Computed values

We ran PBE on PbZrO3 (Amm2) (-1% uniaxial strain along [010]) and found that its theoretical VBM–CBM gap is 2.7 eV.
We ran HSE06@PBE on a 2D sheet of PbS (lattice parameters set to SnS values) and found that its theoretical VBM–CBM gap is 1.7 eV.
We ran HSE06@PBE on rock-salt LiBr (No. 225) and found that its theoretical VBM–CBM gap is 6.2 eV. Experiment gives it a band gap of 7.95 eV (NaCl structure).
We ran PBEsol on Ta2Nb3VN6 (No. 156) (+2% uniaxial strain parallel to [1-100]) and found that its theoretical VBM–CBM gap is 0.0 eV.
When AlB5N4P2 (No. 156) (1.5 GPa) is calculated with rev-vdW-DF2, the theoretical VBM–CBM gap is 0.0 eV.
When InAlO3 (No. 161) is calculated with PBE0@PBE, the theoretical VBM–CBM gap is 4.8 eV.
When Al2GaP2As (P3m1) is calculated with PBE, the theoretical VBM–CBM gap is 1.2 eV.
We ran GFN1-xTB (tight binding) on HfZr2TiSe8 (P2/m) (-0.5% biaxial strain in the (100) plane) and found that its theoretical VBM–CBM gap is 0.0 eV.
When K2MgHfO4 (No. 12) (uniaxially strained by +2% along [001], zero transverse strain) is calculated with PBE0@PBE, the theoretical VBM–CBM gap is 6.4 eV.
When ScAlO3 (R3c) (at 6 GPa) is calculated with B3LYP, the theoretical VBM–CBM gap is 6.9 eV.
We ran r2SCAN on LiAuIn2Se4 (I-4) and found that its theoretical VBM–CBM gap is 0.7 eV.
We ran PBEsol on CeNi4Cd (No. 216) and found that its theoretical VBM–CBM gap is 0.0 eV.